First-principles data

formula & system & method & remark & result \\
\hline
the reaction Ni(CH3CH(CH3)NC(CH3)NC(CH3)CH3)(iPr-amd)* → Ni(iPr-amd)* + CH3CH(CH3)NC(CH3)NC(CH3)CH3* on Al-terminated NiAl(100) & iPr-amd: N,N'-diisopropylacetamidinate & harmonic transition-state theory on RPBE//rev-vdW-DF2 & only an estimate, as no saddle converged & 200 °C forward rate constant, log10(k/s⁻¹) 6.9; 300 °C forward rate constant, log10(k/s⁻¹) 8.0; 400 °C forward rate constant, log10(k/s⁻¹) 8.7; common logarithm of the rate constant of the back reaction in s⁻¹ per site, at 300 °C and unit coverages -7.4 \\
reaction AlH3(N(CH3)3)* → AlH3* + N(CH3)3* on Al-terminated Al3Ti(110) precovered with 3.6 N(CH3)2 per nm² & 1.4 nm² cell & harmonic transition-state theory on rev-vdW-DF2 & this method missed its lab check on clean surfaces' barriers; an adsorbed state may be short-lived; it may split as it lands; getting through the layer probably has a higher barrier; no saddle, as the path falls straight to the products; may be too fast, as any rise to the separated fragments isn't counted & 200 °C forward rate constant, log10(k/s⁻¹) 11.5; 300 °C forward rate constant, log10(k/s⁻¹) 11.4; 400 °C forward rate constant, log10(k/s⁻¹) 11.3 \\
SiHCl3* ⟶ SiCl3* + H* on a 6.3 nm⁻² Cl-precovered, Si-terminated PtSi(011) surface (b < a < c) & 1.58 nm² cell & harmonic transition-state theory on RPBE//rev-vdW-DF2 & the surface itself rearranges; may be too fast, as any rise to the separated fragments isn't counted; the reactant is unbound in this method, so this means little & 200 °C forward rate constant, log10(k/s⁻¹) -13.6; 300 °C forward rate constant, log10(k/s⁻¹) -9.2; 400 °C forward rate constant, log10(k/s⁻¹) -6.2 \\
reaction Co(tmeda)Cl2* → CoCl2* + tmeda* on Si-terminated CoSi2(111) precovered with 2.7 N(CH3)2 per nm² & 1.49 nm² cell, tmeda: tetramethylethylenediamine & harmonic transition-state theory on optB88-vdW//rev-vdW-DF2 & the same calculation in rev-vdW-DF2 missed its lab check on clean surfaces' barriers; a bond is so stretched that an adsorbate may be little more than its pieces; includes a transfer of charge that depends on the cell, and is probably overstated; DFT didn't follow the whole path; may be too fast, as any rise to the separated fragments isn't counted; further bonds break past the saddle & 200 °C forward rate constant, log10(k/s⁻¹) 7.4; 300 °C forward rate constant, log10(k/s⁻¹) 8.7; 400 °C forward rate constant, log10(k/s⁻¹) 9.7 \\
dissociation of adsorbed Ir(CH2CHCH2)3 into adsorbed Ir(CH2CHCH2)2(CH2CHCH) and H on CO-precovered Ir(111) (5.6 CO per nm²) & 1.61 nm² cell & harmonic transition-state theory on r²SCAN+rVV10//rev-vdW-DF2 & the same calculation in rev-vdW-DF2 missed its lab check on clean surfaces' barriers; the barrier may be too high, as the path starts above the reactants' lowest state; may be too fast, as any rise to the separated fragments isn't counted & 200 °C forward rate constant, log10(k/s⁻¹) 7.0; 300 °C forward rate constant, log10(k/s⁻¹) 8.0; 400 °C forward rate constant, log10(k/s⁻¹) 8.8 \\
the reaction TaI5* → TaI4* + I* on Al-terminated Al3Ta(110) precovered with 7.2 CH3 per nm² & 1.4 nm² cell & harmonic transition-state theory on r²SCAN+rVV10//rev-vdW-DF2 & the same calculation in rev-vdW-DF2 missed its lab check on clean surfaces' barriers; the layer has a lower arrangement that the search missed; the layer rearranges into a higher form than its reference, and a lower one may exist; only an estimate, as no saddle converged; may be too fast, as any rise to the separated fragments isn't counted & 200 °C forward rate constant, log10(k/s⁻¹) 11.5; 300 °C forward rate constant, log10(k/s⁻¹) 11.7; 400 °C forward rate constant, log10(k/s⁻¹) 11.9 \\
reaction Ni(Me-amd)2* → Ni(CH3NC(CH3)NCH2)(Me-amd)* + H* on Ni/Si-terminated NiSi(111) precovered with 2.6 Si per nm² & 1.54 nm² cell, Me-amd: N,N'-dimethylacetamidinate & harmonic transition-state theory on optB88-vdW//rev-vdW-DF2 & the same calculation in rev-vdW-DF2 missed its lab check on clean surfaces' barriers; the surface itself rearranges; the saddle has no imaginary mode on a rigid slab; DFT didn't follow the whole path; may be too fast, as any rise to the separated fragments isn't counted & 200 °C forward rate constant, log10(k/s⁻¹) -9.4; 300 °C forward rate constant, log10(k/s⁻¹) -5.4; 400 °C forward rate constant, log10(k/s⁻¹) -2.6 \\
decomposition of *(CH3)2NNH2 to *N(CH3)2 and *NH2 on C6H6-modified Mo(110) (C6H6 coverage 1.7 nm⁻²) & 1.75 nm² cell & harmonic transition-state theory on r²SCAN+rVV10//rev-vdW-DF2 & the same calculation in rev-vdW-DF2 missed its lab check on clean surfaces' barriers; may be too fast, as any rise to the separated fragments isn't counted & 200 °C forward rate constant, log10(k/s⁻¹) 10.6; 300 °C forward rate constant, log10(k/s⁻¹) 11.1; 400 °C forward rate constant, log10(k/s⁻¹) 11.5 \\
Hf(NH2)F(ads) → Hf(NH)F(ads) + H(ads) on HfN(100) with mixed Hf/N termination & - & harmonic transition-state theory on r²SCAN+rVV10//rev-vdW-DF2 & the same calculation in rev-vdW-DF2 missed its lab check on barriers; the barrier may be too low, as DFT didn't follow the whole path & 200 °C forward rate constant, log10(k/s⁻¹) 5.0; 300 °C forward rate constant, log10(k/s⁻¹) 6.4; 400 °C forward rate constant, log10(k/s⁻¹) 7.4; common logarithm of the rate constant of the back reaction in s⁻¹ per site, at 300 °C and unit coverages 0.3 \\
the reaction SiH3N(CH3)2* → SiH2N(CH3)2* + H* on Si-terminated tetragonal WSi2(112) precovered with 14.5 F per nm² & 1.24 nm² cell & harmonic transition-state theory on optB88-vdW//rev-vdW-DF2 & the same calculation in rev-vdW-DF2 missed its lab check on clean surfaces' barriers; the surface itself rearranges; the layer rearranges into a higher form than its reference, and a lower one may exist; the layer has a lower arrangement that the search missed; may include a further rebuilding of the surface; may be too fast, as any rise to the separated fragments isn't counted & 200 °C forward rate constant, log10(k/s⁻¹) 1.6; 300 °C forward rate constant, log10(k/s⁻¹) 3.6; 400 °C forward rate constant, log10(k/s⁻¹) 5.0 \\
the reaction SiH4* → SiH3* + H* on Ru(10-15) precovered with 1.8 acac per nm² & 1.69 nm² cell, acac: acetylacetonate & harmonic transition-state theory on r²SCAN+rVV10//rev-vdW-DF2 & the same calculation in rev-vdW-DF2 missed its lab check on clean surfaces' barriers; an adsorbed state may be short-lived; it may split as it lands & 200 °C forward rate constant, log10(k/s⁻¹) 12.8; 300 °C forward rate constant, log10(k/s⁻¹) 12.8; 400 °C forward rate constant, log10(k/s⁻¹) 12.8 \\
reaction Rh(Me-amd)(CO)2* → Rh(CO)2* + Me-amd* on Rh(111) precovered with 10.2 H per nm² & 1.57 nm² cell, Me-amd: N,N'-dimethylacetamidinate & harmonic transition-state theory on RPBE//rev-vdW-DF2 & a ligand is bound by another atom than usual; the barrier may be far too high, as the path may not begin at the reactant's lowest pose; DFT didn't follow the whole path; may be too fast, as any rise to the separated fragments isn't counted & 200 °C forward rate constant, log10(k/s⁻¹) 7.1; 300 °C forward rate constant, log10(k/s⁻¹) 8.0; 400 °C forward rate constant, log10(k/s⁻¹) 8.7 \\
reaction NH3* + Cl* → NH2* + HCl* on the Si/Ti-terminated Ti5Si3(0001) surface & - & harmonic transition-state theory on rev-vdW-DF2 & this method missed its lab check on barriers; the program warned about an electronic state & common logarithm of the rate constant of the forward reaction in s⁻¹ per site, at 200 °C and unit coverages -10.0; common logarithm of the rate constant of the forward reaction in s⁻¹ per site, at 300 °C and unit coverages -5.9; common logarithm of the rate constant of the forward reaction in s⁻¹ per site, at 400 °C and unit coverages -3.0; common logarithm of the rate constant of the back reaction in s⁻¹ per site, at 300 °C and unit coverages 9.5 \\
the reaction Si3H8* → SiH3SiH2SiH2* + H* on Si-terminated TaSi2(10-12) precovered with 11.8 Si per nm² & 1.53 nm² cell & harmonic transition-state theory on RPBE//rev-vdW-DF2 & the reactant is unbound in this method, so this means little & 200 °C forward rate constant, log10(k/s⁻¹) 7.7; 300 °C forward rate constant, log10(k/s⁻¹) 8.4; 400 °C forward rate constant, log10(k/s⁻¹) 8.9 \\
F transfer from adsorbed SiF3CH3 to the Si/Ti-terminated C54-TiSi2(131) surface (unit cell with a < b < c) to give SiF2CH3* and F* & - & harmonic transition-state theory on r²SCAN+rVV10//rev-vdW-DF2 & the same calculation in rev-vdW-DF2 missed its lab check on barriers; DFT didn't follow the whole path & 200 °C forward rate constant, log10(k/s⁻¹) 9.1; 300 °C forward rate constant, log10(k/s⁻¹) 9.6; 400 °C forward rate constant, log10(k/s⁻¹) 10.0; common logarithm of the rate constant of the back reaction in s⁻¹ per site, at 300 °C and unit coverages 1.1; log10 of the reaction probability per gas-surface collision at 300 °C 0.0 \\
elementary step PtI2* + * → PtI* + I* on Pt(111) & - & harmonic transition-state theory on r²SCAN+rVV10//rev-vdW-DF2 & the same calculation in rev-vdW-DF2 missed its lab check on barriers & 200 °C forward rate constant, log10(k/s⁻¹) 9.7; 300 °C forward rate constant, log10(k/s⁻¹) 10.1; 400 °C forward rate constant, log10(k/s⁻¹) 10.5; common logarithm of the rate constant of the back reaction in s⁻¹ per site, at 300 °C and unit coverages 9.3 \\
surface reaction Ta(CH3)(NH)Cl* → Ta(NH)Cl* + CH3* on the N termination of ε-phase TaN(10-11) & - & harmonic transition-state theory on r²SCAN+rVV10//rev-vdW-DF2 & the same calculation in rev-vdW-DF2 missed its lab check on barriers & 200 °C forward rate constant, log10(k/s⁻¹) 3.4; 300 °C forward rate constant, log10(k/s⁻¹) 5.1; 400 °C forward rate constant, log10(k/s⁻¹) 6.4; common logarithm of the rate constant of the back reaction in s⁻¹ per site, at 300 °C and unit coverages 6.8 \\
the reaction Hf(cyclo[C(CH2)CHCHCHCH])* → Hf* + cyclo[C(CH2)CHCHCHCH]* on Si-terminated HfSi(210) (axes b < c < a) & - & harmonic transition-state theory on optB88-vdW//rev-vdW-DF2 & the same calculation in rev-vdW-DF2 missed its lab check on barriers & 200 °C forward rate constant, log10(k/s⁻¹) -15.4; 300 °C forward rate constant, log10(k/s⁻¹) -10.4; 400 °C forward rate constant, log10(k/s⁻¹) -6.9; common logarithm of the rate constant of the back reaction in s⁻¹ per site, at 300 °C and unit coverages 5.2 \\
surface reaction MoO2Cl2_ad → MoOCl2_ad + O_ad on Si-terminated MoSi2(112) (tetragonal phase) in the presence of 5.6 coadsorbed I per nm² & 1.24 nm² cell & harmonic transition-state theory on optB88-vdW//rev-vdW-DF2 & the same calculation in rev-vdW-DF2 missed its lab check on clean surfaces' barriers; the surface itself rearranges; the layer rearranges into a higher form than its reference, and a lower one may exist; the search may have missed a lower arrangement of the layer; may be too fast, as any rise to the separated fragments isn't counted & 200 °C forward rate constant, log10(k/s⁻¹) 7.5; 300 °C forward rate constant, log10(k/s⁻¹) 8.5; 400 °C forward rate constant, log10(k/s⁻¹) 9.2; log10 γ (reaction probability per gas-phase collision with the surface, no blocking by the layer, 300 °C) 0.0 \\
reaction Al(CH3)2(Cp)* → Al(CH3)(Cp)* + CH3* on Al-terminated RuAl(100) & - & harmonic transition-state theory on RPBE//rev-vdW-DF2 & an adsorbate's ring lies on the surface, and has nearly left its metal & 200 °C forward rate constant, log10(k/s⁻¹) 4.9; 300 °C forward rate constant, log10(k/s⁻¹) 6.4; 400 °C forward rate constant, log10(k/s⁻¹) 7.4 \\
reaction AlI3* → AlI2* + I* on Al/Sc-terminated Al3Sc(111) precovered with 2.5 (MeCp) per nm² & 2.03 nm² cell & harmonic transition-state theory on RPBE//rev-vdW-DF2 & the surface itself rearranges; it may split as it lands; may include a further rebuilding of the surface; may be too fast, as any rise to the separated fragments isn't counted; the reactant is unbound in this method, so this means little & 200 °C forward rate constant, log10(k/s⁻¹) 11.6; 300 °C forward rate constant, log10(k/s⁻¹) 11.7; 400 °C forward rate constant, log10(k/s⁻¹) 11.8 \\
reaction cyclo[CCHCHCHCH]* → cyclo[CCCHCHCH]* + H* on Mo/N-terminated β-Mo2N(001) & - & harmonic transition-state theory on rev-vdW-DF2 & this method missed its lab check on barriers & 200 °C forward rate constant, log10(k/s⁻¹) 8.4; 300 °C forward rate constant, log10(k/s⁻¹) 9.2; 400 °C forward rate constant, log10(k/s⁻¹) 9.9; common logarithm of the rate constant of the back reaction in s⁻¹ per site, at 300 °C and unit coverages 7.1 \\
the reaction CH3C(C)CH* → CH2C(C)CH* + H* on Al/Cu-terminated θ-CuAl2(101) & - & harmonic transition-state theory on optB88-vdW//rev-vdW-DF2 & the same calculation in rev-vdW-DF2 missed its lab check on barriers & 200 °C forward rate constant, log10(k/s⁻¹) -1.3; 300 °C forward rate constant, log10(k/s⁻¹) 1.1; 400 °C forward rate constant, log10(k/s⁻¹) 2.8; common logarithm of the rate constant of the back reaction in s⁻¹ per site, at 300 °C and unit coverages 5.0 \\
surface reaction Al(C2H5)3Cl* + ZrCl3* → Al(C2H5)2Cl* + Zr(C2H5)Cl3* on Al-terminated D0_23-ZrAl3(110) & - & harmonic transition-state theory on optB88-vdW//rev-vdW-DF2 & the same calculation in rev-vdW-DF2 missed its lab check on barriers; the saddle is only one stage's, and another may be higher; DFT didn't follow the whole path & common logarithm of the rate constant of the forward reaction in s⁻¹ per site, at 200 °C and unit coverages 8.7; common logarithm of the rate constant of the forward reaction in s⁻¹ per site, at 300 °C and unit coverages 9.2; common logarithm of the rate constant of the forward reaction in s⁻¹ per site, at 400 °C and unit coverages 9.6; common logarithm of the rate constant of the back reaction in s⁻¹ per site, at 300 °C and unit coverages 2.5 \\